Simulation summary

| compound | system | theory | remark | most stable charge state over the full Si bandgap [e] |
|---|---|---|---|---|
| Si dangling bond (backed by three O) with added NH2 near the interface of SiO2 on Si(110) | at a depth of 4.3 Å in amorphous SiO2 from interface 2 | r²SCAN | one site in one model; shallow levels aren't counted; a lower structure may be missing | 0.00 |
| N_2O≡Si• dangling bond with added H, near the Si2N2O/Si(001) interface | at a depth of 3.4 Å in amorphous Si2N2O from interface 2 | HISS | one site in one model; shallow levels aren't counted; a lower structure may be missing; a form with H as a separate proton is probably lower | 0.00 |
| Si on Hf's site near the interface of HfO2 on Si(001) | in amorphous HfO2, 3.5 Å from interface 1 (HfO2 on the top Si(001) surface), site bonded to 8 O | HISS | one site in one model; shallow levels aren't counted | 0.00 |
| O vacancy with added H and Cl near the interface of Si4O5N2 on Si(001) | at a depth of 0.3 Å in amorphous Si4O5N2 from interface 1 | HISS | one site in one model; shallow levels aren't counted; its depth differs with its charge | 0.00 |